DFT results

1. reaction Ru(C2H5)Cp(CO)2(g) + 71/8 O2(g) → Ru(s) + 9 CO2(g) + 13/4 H2(g) + 7/4 H2O(g): ωB97M(2) with measured sublimation enthalpies (remark: the same calculation in ωB97M-V missed its lab check) reaction enthalpy at 298 K -37.79 eV
2. bare RuO2(110), ordered monolayer of the carboxylic acid C13H26O2 (R-COOH → RCOO* + H*, R = dodecyl, H* on a surface anion), 3.4 molecules per nm², 2 per cell: r²SCAN+rVV10 on rev-vdW-DF2 geometries (remark: not checked against measurements; r2SCAN+rVV10's magnetism here may be an artefact; without spin, though the layer may be magnetic) reaction energy per molecule (from the uncoated surface and the gas, negative if favourable) -3.46 eV
3. clean rutile GeO2 (110) surface, ordered monolayer of the carboxylic acid C11H5F17O2 (R-COOH → RCOO* + H*, R = 1H,1H,2H,2H-perfluorodecyl, H* on a surface anion), coverage 3.74 molecules nm⁻², 2 per surface cell: rev-vdW-DF2 (remark: this kind of calculation missed its lab check; sensitive to the slab's thickness; such changes were mostly too negative) change in work function on coating (the step in the vacuum level, with no band bending) -0.45 eV
4. polar orthorhombic Hf0.5Zr0.5O2 (space group Pca2_1) with 6.25% of the cations replaced by Mg and 6.25% by W, unstressed, one Hf14Zr14Mg2W2O64 SQS, uniform polarization inversion, SA-type oxygen displacement across the cation planes, Pbcm structure on the path: DFT-LDA (remark: not checked against measurements) switching barrier 134.2 meV per formula unit, energy of the reversed state relative to the start, with the dopants left in place 1.9 meV per formula unit, spontaneous polarization (half the charge switched along c) 68.1 μC/cm²
5. brookite TiO2(010) (Pbca, free-standing slab, 6 cation layers), Miller indices referred to a 9.2 × 5.4 × 5.1 Å cell, 5 H2O adsorbed per 47 Å² surface cell on each side: LDA on r²SCAN+rVV10 geometries (remark: the same calculation in r2SCAN+rVV10 missed its lab check) surface energy (mean of both faces, relative to the crystal and free H2O at 0 K) -1.11 J/m2, energy change from the bare film (per H2O taken up, negative if favorable) -1.347 eV
6. an O vacancy with added 2 F near the interface of orthorhombic Hf0.5Zr0.5O2(100) on amorphous Al2O3, 0.0 Å into the amorphous Al2O3 from interface 1: HSE (remark: one site in one model) net spin moment (charge state -1) 1 μB, largest Hirshfeld spin of one atom, on Zr (charge state -1) 0.33 μB
7. α-cristobalite SiO2(101) with 4.9 single silanols per nm², reaction O-SiMe(OMe)2* + H2O → O-SiMe(OH)(OMe)* + MeOH (co-reactant's ligand exchange; following O-H* + SiMe(OMe)3 → O-SiMe(OMe)2* + MeOH; the grafted Si is bonded to one O of the surface), 1.63 nm² cell: r²SCAN+rVV10 (remark: not checked against measurements) adsorption energy before reaction (negative if bound) -0.76 eV, reaction energy (from the separated reactants to the separated products) 0.08 eV, reaction energy (from the separated reactants to the separated products, at the best site found) -0.05 eV, reaction energy (from the separated reactants to the adsorbed products, before desorption) -0.76 eV, desorption energy of the gaseous product 0.85 eV
8. TaN (P-62m), Mn diffusing by the vacancy mechanism, substitutional on the Ta site, paired with a Ta vacancy, chemical potentials limited by the elemental phases or spontaneous vacancy formation, competing compounds neglected: optB86b-vdW on r²SCAN geometries (remark: the same calculation in r2SCAN missed its lab check; may not be converged with the cell's size; diffusion in real samples may be far faster) activation energy of diffusion with equilibrium vacancies (Ta-rich) 7.28 eV, activation energy of diffusion with equilibrium vacancies (N-rich) 4.60 eV
9. hafnon (HfSiO4), Si-on-Hf antisite defect neighboring a missing O atom, charge state +2: r²SCAN (remark: such values missed their lab check, which had only other elements; the frozen core may make Hf's shifts 10 to 20% too large) initial-state Hf 4f binding-energy shift from the perfect crystal (one atom 2.9 Å from the defect's centre) 0.90 eV
10. HfC (Fm-3m), Ge diffusing by the vacancy mechanism, substitutional on the C site, paired with a C vacancy, chemical potentials limited by the elemental phases or spontaneous vacancy formation, competing compounds neglected: r²SCAN (remark: this method missed its lab check; diffusion in real samples may be far faster) activation energy of diffusion with equilibrium vacancies (Hf-rich) 3.47 eV, activation energy of diffusion with equilibrium vacancies (C-rich) 4.91 eV
11. amorphous ternary oxide containing indium and gallium in a mole ratio of 2 to 1, O atom (neighbours Ga at 1.92 Å (which has 6 O), In at 2.19 Å (5 O), In at 2.22 Å (6 O), In at 2.27 Å (6 O); 3.49 Å from the defect) at an O vacancy holding one H (charge +1; as H on metal; the missing O was bonded to 2 In and 2 Ga; nearest metals In at 1.9 Å, Ga at 2.0 Å, In at 2.1 Å, Ga at 2.9 Å and Ga at 3.6 Å): HSE06 ΔSCF on r²SCAN geometries (remark: not checked against measurements; a learned potential made the glass; includes a lasting rearrangement of the glass; without the cell's charged background, about 0.2 eV higher per unit of positive charge) core-level O 1s binding-energy shift (relative to its element's mean in the defect-free film) -0.45 eV
12. wurtzite AlN alloyed with Mg and Hf at 16.7% and 16.7% of the cation sites, respectively, (0001) layer under equibiaxial strain of +3%, one Al32Mg8Hf8N48 special quasi-random cell, domain-wall-free polarity inversion through the h-BN-like layered structure: DFT-LDA (remark: not checked against measurements) switching barrier 53.9 meV per formula unit, energy of the reversed state relative to the start, with the dopants left in place -6.7 meV per formula unit, spontaneous polarization (half the charge switched along c) 91.4 μC/cm²